Simulation summary

With r2SCAN, we obtain for Zr3TiCo4Ge4 (Pm) a mean interatomic distance between zirconium and its 16 nearest neighbouring atoms of 3.017 Å and a mean interatomic distance between titanium and its 16 nearest neighbouring atoms of 2.986 Å.